{"compound": "Gd2H2Br3Cl", "space_group": "P3m1", "method": "r2SCAN+rVV10", "computed lowest direct bandgap [eV]": 3.38}
{"compound": "C19H11Br2NO", "space_group": "P-1, #2", "method": "hybrid DFT (HSE06)", "computed lowest direct bandgap [eV]": 3.47, "computed E_g^SOC [eV]": 3.46}